DFT results

## OH-terminated α-cristobalite SiO<sub>2</sub>(101), 4.9 single SiOH/nm², reaction O-WCl4* + BEt3 → O-WEtCl3* + BEt2Cl (ligand swap with a co-reactant; following O-H* + WCl5 → O-WCl4* + HCl; the grafted W is bonded to one O and one OH of the surface), in-plane supercell area 1.63 nm²
HSE06-D3(BJ)//r²SCAN+rVV10 with a ωB97M-V cluster correction results
remark: not checked against measurements; the reference surface relaxed to a lower form
ΔE‡ (from the adsorbed state): 1.12 eV
energy of the transition state above the separated reactants: 0.46 eV
reverse activation barrier measured from the adsorbed final state: 0.74 eV
E<sub>a</sub>,overall incl. desorption (largest energy increase from any state to a later one): 1.12 eV